[RPBE on rescaled r2SCAN geometries] WC (space group P-6m2), free-standing 3.06 nm thick (11-20) film, 21 atomic layers (remark: this method missed its lab check on elements' work functions): workfunction ϕ = 4.49 eV
[r2SCAN meta-GGA] tantalum heminitride (Ta2N) (space group #164), freestanding 0.7 nm thick membrane with (01-11) surface orientation, made, 9 atomic layers, both faces Ta-terminated and cut 0.18 Å above the next N layer (remark: this method missed its lab check on elements' work functions): workfunction ϕ = 3.77 eV
[rev-vdW-DF2] an adlayer of NH3 on Al/Cu-terminated θ-CuAl2(101), 1.41 nm² cell: φ (coverage 5.7 nm⁻²) = 2.17 eV, layer-averaged Bader charge of the adsorbates at a surface density of 5.7 nm⁻² = -0.21 e, φ (coverage 6.4 nm⁻²) = 2.19 eV, layer-averaged Bader charge of the adsorbates at a surface density of 6.4 nm⁻² = -0.22 e
[r2SCAN+rVV10] initially bare Ag(111), after adsorbing 27.8 F per nm², 0.86 nm² cell (remark: a rebuilt layer, which a real surface needn't reach; this method missed its lab check on level shifts): electronic work function = 5.79 eV, work function change upon surface modification = 1.28 eV
[r2SCAN meta-GGA] niobium monophosphide (NbP) (space group #109), freestanding 1.09 nm thick membrane with (112) surface orientation, made, 10 atomic layers, unlike faces with the top one Nb-terminated, with 3.4 Cl atoms/nm² adsorbed in an ordered layer on the top face (remark: this method missed its lab check on elements' work functions; magnetic here, unlike the bulk, perhaps spuriously): average work function of the top and bottom surfaces = 4.62 eV
[RPBE on rescaled r2SCAN geometries] nickel monosilicide (NiSi) (space group #62), freestanding 1.28 nm thick membrane with (100) surface orientation, made, 20 atomic layers, both faces Si-terminated and cut 0.87 Å above the next Ni layer, with 5.4 Cl atoms/nm² adsorbed in an ordered layer on the top face (remark: this method missed its lab check on elements' work functions): average work function of the top and bottom surfaces = 4.63 eV
[rev-vdW-DF2] atomic silicon adsorbed as a layer on Rh(100), 1.16 nm² cell: φ (coverage 7.7 nm⁻²) = 4.81 eV, layer-averaged Bader charge of the adsorbates at a surface density of 7.7 nm⁻² = 0.72 e, φ (coverage 13.8 nm⁻²) = 4.94 eV, layer-averaged Bader charge of the adsorbates at a surface density of 13.8 nm⁻² = 0.50 e, φ (coverage 17.2 nm⁻²) = 4.72 eV, layer-averaged Bader charge of the adsorbates at a surface density of 17.2 nm⁻² = 0.42 e
[rev-vdW-DF2] CN adsorbed on Ir(100), 1.19 nm² cell: φ (coverage 6.7 nm⁻²) = 6.11 eV, layer-averaged Bader charge of the adsorbates at a surface density of 6.7 nm⁻² = -0.61 e, φ (coverage 7.6 nm⁻²) = 6.89 eV, layer-averaged Bader charge of the adsorbates at a surface density of 7.6 nm⁻² = -0.54 e, φ (coverage 8.4 nm⁻²) = 7.54 eV, layer-averaged Bader charge of the adsorbates at a surface density of 8.4 nm⁻² = -0.48 e